Simulation summary

Within PBEsol on HSE06 geometries, a Cu dopant on a La site (CuLa) in hexagonal lanthanum oxide (P-3m1, trigonal) (charge -1, spin 1/2, about Cs symmetry, nucleus: La with 7 O at 2.35 to 2.77 Å, 3.31 Å from the atom with the most spin, mean of 2 alike) (remark: hardly checked against measurements for such a metal; the isotropic part lacks core polarization) is found to have an isotropic ¹³⁹La hyperfine coupling a of -6.45 MHz and an axial ¹³⁹La hyperfine coupling b (A∥ = a + 2b) of 1.17 MHz.
Within PBEsol on HSE06 geometries, the W–La complex (WHf–LaHf) in m-hafnium oxide (charge -2, spin 3/2, about C1 symmetry, nucleus: La with 7 O at 2.24 to 2.48 Å, part of the defect, 3.83 Å from the atom with the most spin) (remark: hardly checked against measurements for such a metal; the isotropic part lacks core polarization) is found to have an isotropic ¹³⁹La hyperfine coupling a of 4.18 MHz and an axial ¹³⁹La hyperfine coupling b (A∥ = a + 2b) of -0.57 MHz.
Within DFT-HSE06, the La–Cl complex (LaZr–ClO) in monoclinic zirconia (charge +1, spin 1/2, on the O site with 3 Zr at a mean 2.09 Å, about C1 symmetry, nucleus: La with 6 O at 2.25 to 2.46 Å and 1 Cl at 2.84 Å, part of the defect, 3.75 Å from the atom with the most spin) (remark: this charge is never the stable one; the isotropic part lacks core polarization) is found to have an isotropic ¹³⁹La hyperfine coupling a of -0.92 MHz and an axial ¹³⁹La hyperfine coupling b (A∥ = a + 2b) of -0.30 MHz.